Computed values

Calculations on NiMgTi2O6 (R3) with rigid-ion Morse (force field) (remark: without LO-TO splitting) yield a highest-frequency Γ mode without LO–TO splitting of 799 cm⁻¹.

Calculations on MgAg₂SiS₄ (Aem2) with MACE-MPA-0 (machine-learned potential) yield an E_form of -0.6 eV/atom.

Calculations on RbNaO (P4/nmm) with MACE-MPA-0 (machine-learned potential) (remark: without LO-TO splitting) yield a highest-frequency Γ mode without LO–TO splitting of 427 cm⁻¹.

With PET-MAD-S 1.6 (machine-learned potential), we obtain for AuCuSnSb (P3m1) a C44 of 26.57 GPa, a Poisson's ratio νH in the Hill approximation of 0.346, an isotropic aggregate VP of 3.526 km/s, a polycrystalline transverse sound velocity of 1.713 km/s and a Debye temperature derived from elastic moduli of 207.5 K.

With vdW-DF-cx, we obtain for Pb₂HfNbO₆ (P4mm) a DOS near EF (about ±0.2 eV) of 0.449 states/eV per atom.

Calculations on ZnCdTe₂ (R3m) (+0.75% biaxial strain in the (0001) plane) with PBE yield a lattice strain Δd/d0 of the (0001) planes of -0.489 %.

Calculations on Ru₃Co₂NiCu₂ (C222) with revPBE yield a magnetic moment per atom of 0.4 Bohr magnetons per atom.

With PBE, we obtain for GaAlSb₂ (P4̄m2) a V/N of 30 Å³ per atom.

Calculations on Ba2TiRuO6 (P4/mmm) with r2SCAN (remark: doubtful) yield a V/N of 13 Å³ per atom.

With LDA, we obtain for YGe₂SbTe₅ (P3m1) (at 2 GPa) an effective mass of electrons of 0.33 m_e.

Calculations on SrCaHf₂O₆ (Fm3̄m) with PBEsol yield a VRH shear modulus G of 99.15 GPa, an E_Hill of 249.6 GPa, a C11 of 371.5 GPa, a C12 of 72.74 GPa and a C44 of 74.93 GPa.

Calculations on Pt₅S₇Se₃ (P3m1) (+1.6% uniaxial strain along [1-100]) with rev-vdW-DF2 yield a V/N of 19 Å³ per atom.